Simulation summary

HSE06+rVV10 on r2SCAN+rVV10 geometries run on Sc (single atom) / free-standing pristine 1L InSe (remark: the same calculation in r2SCAN+rVV10 missed its lab check) finished: energy relative to the free atom (at the transition state for passing through) = -1.96 eV
rev-vdW-DF2 on r2SCAN+rVV10 geometries run on Ta adatom on freestanding pristine 1H-MoS2 monolayer, biaxially stretched by 2% (remark: the same calculation in r2SCAN+rVV10 missed its lab check) finished: energy relative to the free atom (at the transition state for passing through) = -2.86 eV
r2SCAN+rVV10 run on single Br atom on free-standing 1L h-BN with a four-atom vacancy of one N plus its three first neighbours (remark: r2SCAN+rVV10 missed the one such barrier measured; bonds of the sheet break open; the top is no saddle, but the path's highest minimum) finished: energy relative to the free atom (at the transition state for passing through) = -2.33 eV, energy relative to ½ Br2 (at the transition state for passing through) = -1.17 eV, energy relative to an adatom on the pristine sheet (at the transition state for passing through) = -1.81 eV
HSE06+rVV10 on r2SCAN+rVV10 geometries run on Nb adatom on free-standing single-layer 1T-PtSe2 with a V_Pt monovacancy (remark: the same calculation in r2SCAN+rVV10 missed its lab check; may not be converged) finished: energy relative to the free atom (at the transition state for passing through) = -3.98 eV
rev-vdW-DF2 on r2SCAN+rVV10 geometries run on one N atom on suspended monolayer h-BN containing a six-atom single-ring pore edged by 6 atoms, each terminated with one H (remark: r2SCAN+rVV10 missed the one such barrier measured; changing places with one of the sheet's atoms may be far easier; partly strain, at r2SCAN+rVV10's lattice constant) finished: energy relative to the free atom (at the transition state for passing through) = 0.43 eV, energy relative to ½ N2 (at the transition state for passing through) = 5.54 eV, energy relative to an adatom on the pristine sheet (at the transition state for passing through) = 0.94 eV
RPBE on r2SCAN+rVV10 geometries run on one Fe adatom on free-standing graphene with a H-saturated four-atom hole (one C and its three neighbours removed), one H per each of 6 edge atoms (remark: the same calculation in r2SCAN+rVV10 missed its lab check) finished: energy relative to the free atom (at the transition state for passing through) = -0.73 eV, energy relative to an adatom on the pristine sheet (at the transition state for passing through) = -0.75 eV
rev-vdW-DF2 on r2SCAN+rVV10 geometries run on single bromine atom on a pristine suspended graphene membrane (remark: r2SCAN+rVV10 missed the one such barrier measured; bonds of the sheet break open; may not be converged; partly strain, at r2SCAN+rVV10's lattice constant) finished: energy relative to the free atom (at the transition state for passing through) = 13.19 eV, energy relative to ½ Br2 (at the transition state for passing through) = 14.43 eV
RPBE on r2SCAN+rVV10 geometries run on one Nb atom on free-standing monolayer 1T-SnS2 with two S vacancies, one in each face and as close as they can be (remark: the same calculation in r2SCAN+rVV10 missed its lab check) finished: energy relative to the free atom (at the transition state for passing through) = -4.94 eV, energy relative to an adatom on the pristine sheet (at the transition state for passing through) = 0.22 eV
r2SCAN+rVV10 run on one Re atom on free-standing monolayer 1T-TiS2 with two S vacancies, one in each face and as close as they can be (remark: this method missed its lab check; includes a lasting relaxation of the sheet; the empty opening is metastable) finished: energy relative to the free atom (at the transition state for passing through) = -3.94 eV, energy relative to bulk Re (at the transition state for passing through) = 4.02 eV, energy relative to an adatom on the pristine sheet (at the transition state for passing through) = 0.92 eV
r2SCAN+rVV10 run on one S atom on a free-standing graphene sheet with a 21.8° pentagon–heptagon tilt boundary (remark: r2SCAN+rVV10 missed the one such barrier measured; bonds of the sheet break open) finished: energy relative to the free atom (at the transition state for passing through) = 4.24 eV, energy relative to an adatom on the pristine sheet (at the transition state for passing through) = 4.81 eV
r2SCAN+rVV10 run on single Sc atom on suspended single-layer 1T-HfSe2 with one V_Se in the top face (remark: this method missed its lab check; may not be converged) finished: energy relative to the free atom (at the transition state for passing through) = -1.82 eV, energy relative to bulk Sc (at the transition state for passing through) = 2.37 eV, energy relative to an adatom on the pristine sheet (at the transition state for passing through) = 2.12 eV
rev-vdW-DF2 on r2SCAN+rVV10 geometries run on atomic phosphorus (one atom) on freestanding 1L 1H-WS2 with one vacancy in the top S sublayer (remark: r2SCAN+rVV10 missed the one such barrier measured; bonds of the sheet break open; new bonds form within the sheet; a lower path may be missing; partly strain, at r2SCAN+rVV10's lattice constant) finished: energy relative to the free atom (at the transition state for passing through) = 1.95 eV, energy relative to an adatom on the pristine sheet (at the transition state for passing through) = 2.71 eV
r2SCAN+rVV10 on rev-vdW-DF2 geometries run on single Pb atom on freestanding 1H-NbS2 monolayer with an S divacancy formed by removing the top and bottom S atoms of one column (remark: this method missed its lab check; noisy, as this method makes the sheet falsely magnetic) finished: energy relative to the free atom (at the transition state for passing through) = -1.42 eV, energy relative to an adatom on the pristine sheet (at the transition state for passing through) = 2.28 eV